Calculated properties

crystal; system; method; remark; segregation energy from substitutional solution in bulk copper (negative when the solute is bound) [eV]
Mn impurity at the Sigma 11 (113) symmetric tilt boundary about [1-10] in fcc Cu; solute on the roomiest Cu site, 0.85 nm² of boundary per solute atom; r2SCAN; this method missed its lab check; -0.13